* anti-CdCl2-type Cs<sub>2</sub>O (space group R-3m, rhombohedral), external pressure of 2 GPa: r2SCAN orientationally averaged effective hole mass (harmonic average) 1.639 m_e
* Mg<sub>2</sub>Zn<sub>3</sub>O<sub>5</sub> (space group R3m, rhombohedral): PBE orientationally averaged effective hole mass (harmonic average) 0.816 m_e
* Ga4Al4As7Sb (space group Pm), -1% uniaxial strain along [001]: PBEsol orientationally averaged effective hole mass (harmonic average) 0.137 m_e, energy difference ΔE with respect to the unstrained lattice 0.913 meV/atom, σ (uniaxial, tension positive) -1.184 GPa
* YGa<sub>4</sub>AlN<sub>6</sub> (space group Cm, monoclinic): PBEsol orientationally averaged effective hole mass (harmonic average) 1.487 m_e
* Pb<sub>2</sub>HfZrO<sub>6</sub> (space group P4mm, tetragonal), biaxially strained by +2% in the (100) plane: PBEsol (remark: doubtful) orientationally averaged effective hole mass (harmonic average) 0.586 m_e
* Cd<sub>3</sub>In<sub>2</sub>GeO<sub>8</sub> (space group Cm, monoclinic), -3% uniaxial strain parallel to [100]: LDA orientationally averaged effective hole mass (harmonic average) 4.027 m_e, energy difference ΔE with respect to the unstrained lattice 5.564 meV/atom, σ (uniaxial, tension positive) -4.330 GPa
* ScIn<sub>3</sub>O<sub>6</sub> (space group Cm, monoclinic): TPSS orientationally averaged effective hole mass (harmonic average) 2.368 m_e
* Zr<sub>2</sub>SiGeO<sub>8</sub> (space group Pmmm, orthorhombic), biaxially strained by -1.5% in the (010) plane: r2SCAN orientationally averaged effective hole mass (harmonic average) 2.371 m_e
* LiBS<sub>2</sub> (space group R3m, rhombohedral): PBE orientationally averaged effective hole mass (harmonic average) 0.794 m_e
* TiO<sub>2</sub>-II: PBEsol orientationally averaged effective hole mass (harmonic average) 1.478 m_e; vs experiment: TiO2 (anatase, I41/amd): hole mass 0.8 m_e (298 K)
* CsRbTeI<sub>6</sub> (space group F-43m, cubic), +4.5% uniaxial strain parallel to [001]: SCAN (remark: doubtful) orientationally averaged effective hole mass (harmonic average) 0.756 m_e
* Cd<sub>3</sub>MnTe<sub>4</sub> (space group Pmm2, orthorhombic): PBEsol orientationally averaged effective hole mass (harmonic average) 0.239 m_e, maximum local spin moment 4.098 Bohr magnetons
* ZrSn<sub>3</sub>S<sub>8</sub> (space group R-3m, rhombohedral): PBE orientationally averaged effective hole mass (harmonic average) 0.885 m_e
* BaPbTi<sub>2</sub>O<sub>6</sub> (space group Pmm2, orthorhombic): PBE (remark: doubtful) orientationally averaged effective hole mass (harmonic average) 1.446 m_e
* defect chalcopyrite CdGa<sub>2</sub>Se<sub>4</sub>, biaxially strained by +0.75% in the (110) plane: PBE orientationally averaged effective hole mass (harmonic average) 0.331 m_e, energy difference ΔE with respect to the unstrained lattice 0.477 meV/atom, ⟨σ<sub>∥</sub>⟩ (tension positive) 0.495 GPa
* InGa<sub>4</sub>AlN<sub>6</sub> (space group P3m1, trigonal): rev-vdW-DF2 orientationally averaged effective hole mass (harmonic average) 0.569 m_e